DFT results

CuLi2IrH6 (P-3m1) by LDA -> directional harmonic mean hole mass ⟨1/mh*⟩⁻¹ 0.612 m₀, G_Hill 17.17 GPa, VRH Young's modulus 45.59 GPa, second-order elastic constant C11 77.11 GPa, second-order elastic constant C12 14.77 GPa
wurtzite ZnTe (P63mc), -1.5% biaxial strain in the (11-20) plane by PBEsol+D3 -> directional harmonic mean hole mass ⟨1/mh*⟩⁻¹ 0.223 m₀, energy difference ΔE with respect to the unstrained lattice 3.435 meV/atom, average of the two in-plane principal stresses (tension taken as positive) -1.287 GPa [experiment: unstrained ZnTe (zincblende, F-43m): hole mass = 0.65 m_e]
Nb₂O₅ (niobium(V) oxide) (P1̄), at p = 16 GPa by r²SCAN+rVV10 -> directional harmonic mean hole mass ⟨1/mh*⟩⁻¹ 1.067 m₀
Ba4Au2AsP (P2/m) by WC (remark: doubtful) -> directional harmonic mean hole mass ⟨1/mh*⟩⁻¹ 0.696 m₀
BaSrSbBr (R3m) by PBEsol -> directional harmonic mean hole mass ⟨1/mh*⟩⁻¹ 0.490 m₀, G_Hill 12.94 GPa, VRH Young's modulus 32.86 GPa, second-order elastic constant C11 45.93 GPa, second-order elastic constant C12 17.73 GPa
Cd₃Zn₃SeTe₅ (P3m1) by PBEsol (remark: doubtful: the gap is so narrow that the bands may be inverted) -> directional harmonic mean hole mass ⟨1/mh*⟩⁻¹ 0.170 m₀
C11H12FIN4O3 (P1), at 2 GPa by LDA -> directional harmonic mean hole mass ⟨1/mh*⟩⁻¹ 1.904 m₀
Sb₄Ta₂O₁₁ (P1̄), under biaxial strain of +3% in the (001) plane, other dimensions fixed by AK13 -> directional harmonic mean hole mass ⟨1/mh*⟩⁻¹ 2.496 m₀